DFT results

WC gives monoclinic Zn2CdGe3As6 [C2] a mean atomic volume of 23.9 A^3/atom.
mBEEF predicts that Rb2LiAlF6 [P-3m1] has a mean atomic volume of 14.9 A^3/atom.
SevenNet-0 (machine-learned potential) predicts that cubic HfNbMo2 [Fm-3m] has a mean atomic volume of 17.7 A^3/atom.
MACE-MPA-0 (machine-learned potential) predicts that rhombohedral LuGa2AlO6 [R-3] has a mean atomic volume of 11.0 A^3/atom.